{"formula": "costibite (CoSbS)", "case": "(1 0 0)-oriented surface, slab thickness = 9.0 Å", "xc": "DFT-LDA", "density of states within about 0.2 eV of the Fermi level [states/eV per atom]": 0.705}
{"formula": "HfZr2CN2", "sg": "Imm2, No. 44", "xc": "GGA-PBEsol", "density of states within about 0.2 eV of the Fermi level [states/eV per atom]": 0.278}
{"formula": "Pt2Pd4GeSi2 (1 1 0)", "sg": "Amm2, No. 38", "case": "slab thickness = 6.9 Å", "xc": "GGA-PBE", "density of states within about 0.2 eV of the Fermi level [states/eV per atom]": 0.327}
{"formula": "Cr3S4-type FeTi2S4", "sg": "C2/m", "case": "(001) surface, 10.5 Å film", "xc": "GGA-PBE", "density of states within about 0.2 eV of the Fermi level [states/eV per atom]": 0.792, "spin polarisation near the Fermi level [%]": -55.33, "largest spin moment on one atom [μB]": 2.682}
{"formula": "GaP", "case": "(0001) film, about 13 Å thick, with In for the outermost Ga", "xc": "r2SCAN meta-GGA", "density of states within about 0.2 eV of the Fermi level [states/eV per atom]": 0.532}
{"formula": "IrRh5 intermetallic", "sg": "C2/m, No. 12", "case": "(1 0 0)-oriented surface, slab thickness = 6.6 Å", "xc": "GGA-PBE", "density of states within about 0.2 eV of the Fermi level [states/eV per atom]": 1.739}
{"formula": "rock-salt VC", "xc": "GGA-PBE", "density of states within about 0.2 eV of the Fermi level [states/eV per atom]": 0.571, "mean Fermi velocity [10⁵ m/s]": 4.613}
{"formula": "ordered W0.5Mo0.5N (11-20)", "sg": "P3m1, No. 156", "case": "slab thickness = 8.8 Å", "xc": "r2SCAN meta-GGA", "density of states within about 0.2 eV of the Fermi level [states/eV per atom]": 0.522}
{"formula": "1T-TiSe2", "case": "two-dimensional structure, layer count 2", "xc": "rSCAN", "density of states within about 0.2 eV of the Fermi level [states/eV per atom]": 0.242}
{"formula": "hcp Ge", "sg": "P63/mmc", "case": "(0001) surface, 7.5 Å film", "xc": "GGA-PBEsol", "remark": "doubtful", "density of states within about 0.2 eV of the Fermi level [states/eV per atom]": 0.651}
{"formula": "rock-salt NiH (0 0 1)", "case": "slab thickness = 9.3 Å", "xc": "GGA-PBE", "remark": "doubtful", "density of states within about 0.2 eV of the Fermi level [states/eV per atom]": 0.540}
{"formula": "iron selenide (FeSe)", "sg": "P4/nmm, No. 129", "case": "two-dimensional structure, layer count 3", "xc": "DFT-LDA", "remark": "doubtful", "density of states within about 0.2 eV of the Fermi level [states/eV per atom]": 0.736}
{"formula": "CoCu2", "sg": "I4/mmm", "xc": "GGA-PBEsol", "density of states within about 0.2 eV of the Fermi level [states/eV per atom]": 0.815, "mean Fermi velocity [10⁵ m/s]": 3.573, "spin polarisation near the Fermi level [%]": -61.17, "shear modulus (Hill average) [GPa]": 66.37, "Young's modulus (Hill average) [GPa]": 178.1, "elastic constant C11 [GPa]": 315.4}
{"formula": "titanium tantalum nitride (TiTaN2)", "sg": "P-3m1, No. 164", "case": "(10-10)-oriented surface, slab thickness = 12.7 Å", "xc": "GGA-PBE", "density of states within about 0.2 eV of the Fermi level [states/eV per atom]": 0.598}
{"formula": "ordered NbAs0.5P0.5 (0 1 0)", "sg": "Imm2, No. 44", "case": "slab thickness = 6.8 Å", "xc": "GGA-PBEsol", "density of states within about 0.2 eV of the Fermi level [states/eV per atom]": 0.642}
{"formula": "PdNi intermetallic", "sg": "R-3m, No. 166", "case": "(11-20)-oriented surface, slab thickness = 5.3 Å", "xc": "GGA-PBE", "density of states within about 0.2 eV of the Fermi level [states/eV per atom]": 1.685, "spin polarisation near the Fermi level [%]": -81.25, "largest spin moment on one atom [μB]": 0.935}